Rb2Si3O7 (P63/mmc) | r2SCAN | net magnetic moment μ: 0.0 μB per atom
barium magnesium orthosilicate (BaMgSiO4) (P6_3, hexagonal) | r2SCAN | formation energy: -3.2 eV/atom
HgHfN2 (R-3m) | r2SCAN | ion-clamped dielectric constant (r²SCAN): 8.59
TaW2Mo(114) surface (Immm, orthorhombic) | r2SCAN | γ_surf: 3.6 J/m²
Sc4Ir3Cd2(001) surface (I4/mmm, tetragonal) | r2SCAN (remark: on (001), nearest to Cd) | dissociative adsorption barrier of gas-phase H2 (r2SCAN): 1.29 eV | r2SCAN transition-state energy for H2 dissociation: 1.29 eV | r2SCAN final-state (FS) energy of H2 split into neighbouring adsorbates: 0.48 eV
Cs2Ag (P-3m1) | r2SCAN+rVV10 | formation energy: 0.1 eV/atom
CsRbHf4Zr4N10 (Pm, monoclinic) | r2SCAN | mass per unit volume: 8.69 g/cm3 | decomposition energy ΔEd (compound minus competing phases): 24 meV atom⁻¹ | cohesion energy: 6.55 eV/atom | density of states at the Fermi level: 0.04 per eV per atom
Na6Sn2(BO3)4(SO4) (Fd-3, cubic), (111)-oriented surface | r2SCAN (remark: may be polar) | γ_surf: 1.2 J/m²
PdHf7O16 (Cc, monoclinic) | G0W0 from r2SCAN, before the exciton | calculated fundamental gap from G0W0 without electron–hole interaction: 3.21 eV
Zr4Mn3Fe3Si2(11-20) surface (P-6m2, hexagonal) | r2SCAN | work function: 4.1 eV
nickel monophosphide (NiP) (Pbca, orthorhombic), (001)-oriented surface, spin polarization neglected | r2SCAN | work function: 5.2 eV
Ir3In3As4 (Im-3m, cubic) | r2SCAN+rVV10 | volume: 18 Å3/atom
TiCo6Ge6(10-10) surface (P6/mmm, hexagonal) | r2SCAN | γ_surf: 1.6 J/m²
SbO(AsO4) (P212121), (010) surface, atoms: as cut | r2SCAN+rVV10 | semi-local DFT ionization potential (IP): 8.55 eV | EA (semi-local DFT): 5.65 eV
InGaTe3 (Cm, monoclinic) | r2SCAN | modulus of elasticity in shear: 14 GPa | E: 35 GPa
YMgAlSiO6 (Ibca, orthorhombic) | r2SCAN | volume: 10 Å3/atom